{"compound": "Hf3Zr2N5", "space_group": "Immm", "method": "revTPSS", "density of states within about 0.4 eV of the Fermi level [states/eV per atom]": 0.305}
{"compound": "Ni4LaNaSi2", "space_group": "P-6m2", "method": "r2SCAN meta-GGA", "density of states within about 0.4 eV of the Fermi level [states/eV per atom]": 0.599}
{"compound": "rhombohedral Bi", "space_group": "R-3m", "method": "LAK", "remark": "doubtful", "density of states within about 0.4 eV of the Fermi level [states/eV per atom]": 0.128}
{"compound": "Al4NiIr2Ru", "space_group": "R-3m", "system": "Fe substitutional on Al (next to 4 Ir, 1 Ni and 3 Ru), 25% Fe", "method": "DFT (PBEsol)", "lattice constant a [Å]": 4.177, "lattice constant c [Å]": 20.46, "mean distance from the doped site to its 8 nearest neighbours [Å]": 2.562, "change in volume per atom [%]": -0.521}
{"compound": "In2GeMoS8", "space_group": "I-4m2", "method": "SevenNet-0 (machine-learned potential)", "energy of formation [eV/atom]": -0.35}
{"compound": "(010) ordered Ga1.5Al0.5NP surface", "space_group": "Cm", "system": "7.0 Å film", "method": "DFT (PBEsol)", "ionization energy [eV]": 5.47}
{"compound": "(101) CuO surface", "space_group": "P4_2/mmc", "system": "7.7 Å film", "method": "DFT (PBE)", "work function [eV]": 5.39, "experiment": "CuO (C2/c): work function = 5.34 eV (photoelectric threshold of semiconductor, surface possibly not fully clean)"}
{"compound": "ordered W0.5Mo0.5Se2", "space_group": "Pmma", "method": "rev-vdW-DF2", "energy of formation [eV/atom]": -0.59}
{"compound": "(11-20) Ta2BP surface", "space_group": "R-3m", "system": "8.3 Å film", "method": "r2SCAN+rVV10", "density of states within about 0.2 eV of the Fermi level [states/eV per atom]": 0.501}
{"compound": "BeMg2B2O6", "space_group": "Pnn2", "method": "r2SCAN meta-GGA", "remark": "doubtful: it includes the strain energy of another functional's geometry", "energy of mixing from Mg3B2O6 and Be3B2O6 in the Pnnm structure [meV/atom]": 70.11}
{"compound": "B2NP", "space_group": "P3m1", "system": "(11-20) surface, 4.3 Å film", "method": "DFT (PBEsol)", "mean distance to the nearest neighbour [Å]": 1.596, "distance between the film's outermost nuclei [Å]": 3.525, "shortest distance between two atoms [Å]": 1.435}
{"compound": "Cs2KCrF6", "space_group": "Fm-3m", "method": "r2SCAN meta-GGA", "largest spin moment on one atom [μB]": 2.847}
{"compound": "alpha-MoCl3", "system": "Se substitutional on Cl (site 1 of 2), 1 in 24", "method": "DFT-LDA", "net spin moment of the cell [μB]": 1, "largest spin moment on one atom [μB]": 1.203}
{"compound": "TiNb2MoN4", "space_group": "P-3m1", "system": "C substituting for N (next to 3 Mo and 3 Nb), 6.25% C", "method": "DFT (PBEsol)", "lattice constant a [Å]": 2.906, "lattice constant c [Å]": 11.18, "mean distance from the doped site to its 6 nearest neighbours [Å]": 2.174, "change in volume per atom [%]": 0.415}
{"compound": "ordered GaSe0.5S0.5", "space_group": "R3m", "method": "HSE06@PBE", "calculated band gap [eV]": 1.83}
{"compound": "TiZrHfN3", "space_group": "P3m1", "system": "O substitutional on N (next to 3 Hf and 3 Zr), 1 in 12", "method": "PW91", "density of states within about 0.4 eV of the Fermi level [states/eV per atom]": 0.361}
{"compound": "In4P2AsSb", "space_group": "P-42m", "system": "Te substituting for Sb, 1 in 4", "method": "revTPSS", "remark": "doubtful: it includes the strain energy of another functional's geometry", "substitution energy [eV]": 0.00}
{"compound": "NaH6TeO6F", "space_group": "R3", "method": "PBE+D4", "calculated widest gap near the Fermi level [eV]": 3.511, "calculated gap between filled and empty levels [eV]": 3.511}
{"compound": "ordered Ta0.5Nb0.5C", "space_group": "P-6m2", "system": "O substitutional on C (next to 3 Nb and 2 Ta), 25% O", "method": "AM05", "density of states within about 0.4 eV of the Fermi level [states/eV per atom]": 0.502}
{"compound": "W2GaCuO8", "space_group": "P2", "method": "MACE-MPA-0 (machine-learned potential)", "shear modulus (Hill average) [GPa]": 47.38, "Young's modulus (Hill average) [GPa]": 128.1, "Poisson's ratio (Hill average)": 0.351}
{"compound": "Mo", "system": "thin film exposing the (110) face, about 9 Å thick, with Fe for the outermost Mo", "method": "DFT (PBEsol)", "calculated band gap [eV]": 0.00}
{"compound": "(111) fcc Cu surface", "system": "8.3 Å film", "method": "DFT (PBEsol)", "mean distance to the nearest neighbour [Å]": 2.498, "distance between the film's outermost nuclei [Å]": 6.100, "shortest distance between two atoms [Å]": 2.498}
{"compound": "Al5ScN6", "space_group": "R3", "system": "O substitutional on N (site 4 of 4), 1 in 12", "method": "DFT (PBE)", "substitution energy [eV]": -0.19}
{"compound": "Co2CaAs2", "space_group": "I4/mmm", "system": "Cu substitutional on Co, 10% Cu", "method": "DFT (PBEsol)", "lattice constant a [Å]": 3.981, "lattice constant c [Å]": 10.08, "mean distance from the doped site to its 4 nearest neighbours [Å]": 2.376, "change in volume per atom [%]": 0.789}